Calculated properties

compound & symmetry & case & theory & remark & result \\
\hline
ZnAg2SiSe4 & Pmn21, No. 31 & - & r²SCAN & - & hole mass (harmonic mean over directions) 0.657 m_e; highest zone-centre vibration of the computed cell 426.1 cm⁻¹ \\
Sn4S6TeSe & P3m1, No. 156 & - & rVV10 & doubtful & hole mass (harmonic mean over directions) 0.586 m_e \\
CdSr4O5 & I4/mmm, No. 139 & - & r²SCAN & doubtful & hole mass (harmonic mean over directions) 2.631 m_e \\
Ga2In2ScN5 & R3m, No. 160 & - & r²SCAN & - & hole mass (harmonic mean over directions) 0.454 m_e \\
Bi2ZnCaSr & Cmc21, No. 36 & - & r²SCAN & - & hole mass (harmonic mean over directions) 0.162 m_e; highest zone-centre vibration of the computed cell 223.7 cm⁻¹ \\
SnBaKRbI6 & R3, No. 146 & - & r2SCAN+SOC & - & hole mass (harmonic mean over directions) 1.247 m_e; energy of mixing from K2BaSnI6 and Rb2BaSnI6 in the R3 structure 1.681 meV/atom \\
GaBNP & P3m1, No. 156 & -1.2% (0001) biaxial strain & GGA-PBEsol & - & hole mass (harmonic mean over directions) 0.393 m_e; energy relative to the unstrained cell 4.689 meV/atom; mean in-plane stress, positive in tension -5.325 GPa \\
Co2SbAsTe2 & P21 & - & PBEsol+U & doubtful: the gap is so narrow that the bands may be inverted & hole mass (harmonic mean over directions) 0.248 m_e \\